Calculations on an O atom (bonded to 2 In and 1 Ga; 3.67 Å from the defect) at interstitial H (charge +1; as a hydroxyl; nearest metals Zn at 2.6 Å, Ga at 2.6 Å, Zn at 2.7 Å, In at 2.8 Å and In at 3.2 Å) in a-InGaZnO4 obtained at a quenching rate of 3 K ps⁻¹ with DFT (r2SCAN) (remark: not checked against measurements; a learned potential made the glass; includes a lasting rearrangement of the glass; without the cell's charged background, about 0.2 eV higher per unit of positive charge; with the core hole its sign may differ) yield an initial-state O 1s binding-energy shift (relative to its element's mean in the defect-free film) of -0.42 eV and an initial-state O 1s binding-energy shift (relative to the same atom without the defect) of 0.04 eV.